Calculated properties

| crystal | space group | system | functional | remark | result |
|---|---|---|---|---|---|
| AuCu2 | P-3m1, no. 164 | -2% uniaxial deformation along [0001] | PW91+SOC | - | mean density of states in a window of roughly ±0.2 eV centred on EF 0.286 states/eV per atom; average electron speed at the Fermi level 10.47 10⁵ m/s |
| Zr2Nb3N5 | R-3m, no. 166 | at a pressure of 4.5 GPa | DFT-PBE | doubtful | mean density of states in a window of roughly ±0.2 eV centred on EF 0.458 states/eV per atom |
| Hf2ZrTiN4 | Cm, no. 8 | -1.5% equibiaxial strain in (001) | DFT (LDA) | - | mean density of states in a window of roughly ±0.2 eV centred on EF 0.340 states/eV per atom; strain energy per atom 9.432 meV per atom; mean in-plane stress σ∥ (positive = tensile) -9.352 GPa |
| CoTiNiAl | Pmmm, no. 47 | lattice parameters set to CoPtNiAl values | DFT-PBE | - | mean density of states in a window of roughly ±0.2 eV centred on EF 0.887 states/eV per atom; average electron speed at the Fermi level 2.952 10⁵ m/s; maximum site-projected spin moment 0.000 μB |
| rubidium graphite | P6/mmm, no. 191 | - | PBE+D3 | - | mean density of states in a window of roughly ±0.2 eV centred on EF 0.237 states/eV per atom; G_Hill 67.27 GPa; polycrystalline Young's modulus (Hill) 162.6 GPa; c11 585.8 GPa; c12 77.17 GPa; c13 13.33 GPa |
| Co2HfSi2 | I4/mmm, no. 139 | at a pressure of 16 GPa | DFT-PBEsol | - | mean density of states in a window of roughly ±0.2 eV centred on EF 0.434 states/eV per atom |
| TaVC2 | P4/mmm, no. 123 | - | WC | - | mean density of states in a window of roughly ±0.2 eV centred on EF 0.499 states/eV per atom; average electron speed at the Fermi level 5.234 10⁵ m/s |
| CdSiS2 | P-6m2, no. 187 | - | rev-vdW-DF2 | doubtful | mean density of states in a window of roughly ±0.2 eV centred on EF 0.049 states/eV per atom |
| TiW2NbC4 | Pmm2, no. 25 | - | DFT-PBEsol | - | mean density of states in a window of roughly ±0.2 eV centred on EF 0.679 states/eV per atom |
| calcium disilicide | P6/mmm, no. 191 | lattice parameters set to BaSi2 values | DFT (r2SCAN) | - | mean density of states in a window of roughly ±0.2 eV centred on EF 0.551 states/eV per atom; average electron speed at the Fermi level 7.494 10⁵ m/s |
| corundum-type Ti2O3 | R-3c | +1.5% uniaxial strain along [0001] | GFN1-xTB (tight binding) | - | mean density of states in a window of roughly ±0.2 eV centred on EF 1.840 states/eV per atom; strain energy per atom 1.306 meV per atom; uniaxial tensile stress (negative in compression) 2.143 GPa |
| CrTaS4 | Cmmm, no. 65 | -0.75% uniaxial deformation along [010] | DFT-PBE | - | mean density of states in a window of roughly ±0.2 eV centred on EF 0.381 states/eV per atom; spin polarization around the Fermi energy 48.76 %; maximum site-projected spin moment 2.550 μB |
| nickel(II) chloride | Fm-3m, no. 225 | at a pressure of 3 GPa | rev-vdW-DF2 | doubtful | mean density of states in a window of roughly ±0.2 eV centred on EF 0.738 states/eV per atom; spin polarization around the Fermi energy -97.70 % |
| AgInPI | R3m, no. 160 | - | DFT-PBEsol | - | mean density of states in a window of roughly ±0.2 eV centred on EF 0.306 states/eV per atom; average electron speed at the Fermi level 5.206 10⁵ m/s |
| AuCu3Sn4 | C2/m, no. 12 | - | DFT-PBE | - | mean density of states in a window of roughly ±0.2 eV centred on EF 0.335 states/eV per atom |
| Ru2FeSi | Fm-3m | on the lattice of Ru2GeSi | DFT (r2SCAN) | doubtful | mean density of states in a window of roughly ±0.2 eV centred on EF 0.473 states/eV per atom |